Simulation summary

r2SCAN on r2SCAN+rVV10 geometries run on fluorinated monoclinic HfO2(001), with 7.6 bridging F per nm², surface Hf atom (bonded to 4 O and 2 F, and to N of the adsorbate; 1.0 Å below the adsorbate-free surface's top heavy atom) beside intact adsorbed N2H4, coverage 0.95 per nm² (remark: one of several forms of this termination; the surface is metastable, as it has a lower form) finished: Bader charge of Hf (ground state) = 2.64 e, Bader charge of Hf (with the core hole, counting its charge) = 2.81 e